Crystal & Space group & System & Theory & 100 × F_cubic/F_harmonic at classical thermal displacements & Percentage contribution of four-phonon processes to the scattering of heat-carrying phonons & Coherence contribution to lattice thermal conductivity in percent \\
\hline
orthorhombic LaScSe₃ & Pnma, No. 62 & absolute temperature 300 K & r2SCAN+rVV10 & 17 & 9 & 14 \\
tetragonal B₂BaC₂ & I4/mcm, No. 140 & absolute temperature 600 K & DFT-r2SCAN & 18 & 15 & 2 \\
monoclinic FNbO₃Zn & C2/m, No. 12 & absolute temperature 300 K & DFT-r2SCAN & 15 & 9 & 9 \\
orthorhombic CrInMnO₄ & Imma, No. 74 & absolute temperature 600 K & r2SCAN+U & 23 & 8 & 4 \\
Ni3PtSi4 & P21/m & at 300 K & DFT-r2SCAN & 18 & 3 & 3 \\
Ba3MgSi2 & Ibam & at 600 K & DFT-r2SCAN & 29 & 15 & 18 \\
monoclinic Hf₃Mn₂S₈ & C2/m, No. 12 & absolute temperature 300 K & DFT-r2SCAN & 19 & 6 & 6 \\
orthorhombic Er₂S₃ & Pnma, No. 62 & absolute temperature 600 K & DFT-r2SCAN & 21 & 10 & 16 \\
monoclinic CoCrLa₂O₆ & P2₁/c, No. 14 & absolute temperature 600 K & r2SCAN+U & 21 & 14 & 23 \\
tetragonal CrO₆SnZr & P4₂nm, No. 102 & absolute temperature 300 K & r2SCAN+U & 14 & 4 & 7 \\
rhombohedral Ca₄O₆Pt & R3̄c, No. 167 & absolute temperature 300 K & DFT-r2SCAN & 16 & 9 & 14 \\
monoclinic Fe₂MoO₄ & C2/m, No. 12 & absolute temperature 300 K & r2SCAN+U & 18 & 3 & 2 \\
cubic Al₃BrGe₃Na₄O₁₂ & P4̄3n, No. 218 & absolute temperature 600 K & DFT-r2SCAN & 23 & 20 & 29 \\
orthorhombic PtSSn & Pca2₁, No. 29 & absolute temperature 300 K & DFT-r2SCAN & 14 & 5 & 0.00 \\
chalcopyrite ZnSnP2 & I-42d & at 600 K & DFT-r2SCAN & 24 & 27 & 1 \\
Y4Al2O9 & P21/c & at 300 K & DFT-r2SCAN & 14 & 20 & 34 \\
monoclinic FO₂Sb & Cc, No. 9 & absolute temperature 300 K & DFT-r2SCAN & 14 & 4 & 2 \\
tetragonal CrO₆SbSn & P4₂nm, No. 102 & absolute temperature 600 K & r2SCAN+U & 18 & 6 & 4 \\
orthorhombic As₂K₂Si & Ibam, No. 72 & absolute temperature 600 K & r2SCAN+rVV10 & 29 & 19 & 16 \\
rhombohedral IrO₆ScSr₃ & R3̄c, No. 167 & absolute temperature 300 K & DFT-r2SCAN & 15 & 5 & 7 \\
monoclinic BeCuGaSe₃ & Cm, No. 8 & absolute temperature 300 K & DFT-r2SCAN & 19 & 11 & 1 \\
rhombohedral Mg₄SeTe₃ & R3m, No. 160 & absolute temperature 300 K & r2SCAN+rVV10 & 23 & 17 & 1 \\
monoclinic CoO₆PdY₂ & P2₁/c, No. 14 & absolute temperature 600 K & r2SCAN+U & 22 & 12 & 23 \\
cubic Cr₄GaMnS₈ & F4̄3m, No. 216 & absolute temperature 600 K & DFT-r2SCAN & 26 & 6 & 6 \\